{"formula": "ordered SnS1.5Te0.5", "sg": "#156", "xc": "r2SCAN+D3(BJ)", "density [g/cm³]": 5.058, "mean distance to the nearest neighbour [Å]": 2.647, "lattice constant a [Å]": 3.761, "lattice constant c [Å]": 12.36, "mean distance from the Sn site to its 6 nearest neighbours [Å]": 2.671}
{"formula": "LaPbO2Br", "sg": "I4mm", "xc": "TASK", "electron effective mass [m_e]": 0.53}
{"formula": "Au1 Ni1 Pd2 Sn2", "sg": "#156", "xc": "r2SCAN meta-GGA", "volume [Å³/atom]": 17}
{"formula": "Al1 Ge1 La1 Pt1", "sg": "#63", "case": "uniaxial strain ε = -1% along [010]", "xc": "r2SCAN meta-GGA", "volume [Å³/atom]": 21}
{"formula": "In1 Pd4 Sc2 Zn1", "sg": "#166", "case": "(11-20) plane strained biaxially by +0.75%", "xc": "r2SCAN meta-GGA", "lattice constant a [Å]": 4.565, "lattice constant c [Å]": 22.53, "density [g/cm³]": 8.589, "mean distance to the nearest neighbour [Å]": 2.730, "shortest distance from Zn to its first shell of neighbours [Å]": 2.713, "longest distance from Zn to its first shell of neighbours [Å]": 2.800}
{"formula": "C2 Cr1 La1", "sg": "#38", "xc": "DFT-LDA", "volume [Å³/atom]": 14}
{"formula": "Re3 S4 Se4 Ti1", "sg": "#156", "xc": "r2SCAN+D3(BJ)", "volume [Å³/atom]": 19}
{"formula": "S2 Se6 Sn3 Ta1", "sg": "#156", "xc": "HSE06+D3(BJ)", "computed band gap [eV]": 0.0}
{"formula": "UPS", "sg": "P4/nmm", "xc": "GGA-PBEsol", "elastic constant C13 [GPa]": 55.91, "elastic constant C33 [GPa]": 184.5, "elastic constant C44 [GPa]": 69.75, "largest spin moment on one atom [μB]": 1.662, "Poisson's ratio (Hill average)": 0.252, "longitudinal speed of sound in a polycrystal [km/s]": 4.719, "measured": "ordered moment 1.6 μB (ZrSiS type, for U)"}
{"formula": "tripotassium hexafluoroaluminate", "sg": "#139", "xc": "HSE06 hybrid DFT", "computed band gap [eV]": 7.6}
{"formula": "Pd4 Ru1 Ta1", "sg": "#216", "case": "cell parameters taken from TaRuNi4", "xc": "HISS", "density of states within about 0.2 eV of the Fermi level [states/eV per atom]": 0.665}
{"formula": "YHfZr6Cu4", "sg": "I4mm", "xc": "MACE-MPA-0 (machine-learned potential)", "lowest optical phonon at the zone centre (negative if imaginary) [cm⁻¹]": 49.72}
{"formula": "Ag1 Ru1", "sg": "#123", "xc": "vdW-DF2", "density of states within about 0.2 eV of the Fermi level [states/eV per atom]": 1.615, "mean Fermi velocity [10⁵ m/s]": 3.198, "largest spin moment on one atom [μB]": 0.001}
{"formula": "Co2 Cr1 Ga2 Ir2 Zn1", "sg": "#99", "xc": "r2SCAN meta-GGA", "formation energy [eV/atom]": -0.2}
{"formula": "Cd1 Cu2 Ge1 Se2 Te2", "sg": "#42", "case": "uniaxial strain ε = -0.8% along [100]", "xc": "PET-OMat-S (machine-learned potential)", "volume [Å³/atom]": 27}
{"formula": "beta-silver gallate", "case": "(100) plane strained biaxially by +1%", "xc": "GGA-PBEsol", "remark": "doubtful: the gap is so narrow that the bands may be inverted", "electron effective mass [m_e]": 0.18}
{"formula": "Be1 Se2", "sg": "#58", "case": "at 2 GPa", "xc": "GGA-PBEsol", "volume [Å³/atom]": 17}
{"formula": "ordered NbFeRuAl0.75Ga0.25", "sg": "#215", "xc": "r2SCAN meta-GGA", "volume [Å³/atom]": 14}
{"formula": "TiAuTl2", "sg": "P4/mmm", "xc": "GGA-PBEsol", "density of states within about 0.2 eV of the Fermi level [states/eV per atom]": 0.550, "mean Fermi velocity [10⁵ m/s]": 4.284}
{"formula": "BaAl2Ga2O7", "sg": "P63/m", "case": "at 4.5 GPa", "xc": "RS-DDH", "computed smallest direct gap [eV]": 7.274}
{"formula": "Nb1 Pt14 V1", "sg": "#2", "xc": "GGA-PBEsol", "volume [Å³/atom]": 15}
{"formula": "Cs1 K1 Li1 Sb1", "sg": "#11", "xc": "AM05", "remark": "doubtful", "hole mass (harmonic mean over directions) [m_e]": 1.779}
{"formula": "4H-Ge", "sg": "P63/mmc", "case": "+1.5% shear strain between [0001] and [11-20]", "xc": "MACE-MPA-0 (machine-learned potential)", "remark": "without LO-TO splitting", "highest zone-center phonon [cm-1]": 275, "measured": "unstrained Ge (diamond, Fd-3m): highest zone-centre phonon 300.7 cm⁻¹ (single crystal, 298 K, Raman scattering)"}
{"formula": "ordered Rb2Zr0.5Ti0.5As2", "sg": "#23", "xc": "GGA-PBEsol", "remark": "without LO-TO splitting", "highest zone-center phonon [cm-1]": 334}